[r²SCAN+rVV10] TlNi3O6 in C2/m, no. 12, (0 1 0) slab, 8.4 Å film: calculated bandgap = 0.34 eV
[r2SCAN] Cu3AgSb4S8 in Pm, no. 6: calculated bandgap = 0.92 eV
[vdW-DF-C09] SrInN in P4/nmm, no. 129: calculated bandgap = 0.00 eV
[HSE06] ScIrGa in Pnma, no. 62, (0 0 1) slab, 3.7 Å film: calculated bandgap = 0.00 eV
[HSE06] burnt lime in P6_3/mmc, no. 194, (0001) slab, 9.5 Å film: calculated bandgap = 4.28 eV; vs experiment: bulk CaO (Fm-3m): band gap 6.9 eV (direct, optical)
[PBEsol] Y2Co2Ga in Cmmm, no. 65: calculated bandgap = 0.00 eV
[HSE06] Zr2PdAl in P4/mmm, no. 123, (1 1 0) slab, 4.2 Å film: calculated bandgap = 0.00 eV
[LDA+U] K2NiO2 in I4/mmm, no. 139: calculated bandgap = 1.54 eV
[r2SCAN] LuAP (lutetium orthoaluminate), (0 0 1) slab, 7.6 Å film: calculated bandgap = 3.87 eV
[PBEsol] ordered Sr0.8Ca0.2O in I4/m, no. 87, (0 0 1) slab, 10.1 Å film: calculated bandgap = 2.63 eV
[HSE06] YHfP2 in R-3m, no. 166, (11-20) slab, 7.6 Å film: calculated bandgap = 0.00 eV
[HSE06] Pd4AuIn in C2/m, no. 12, (1 0 0) slab, 8.4 Å film: calculated bandgap = 0.00 eV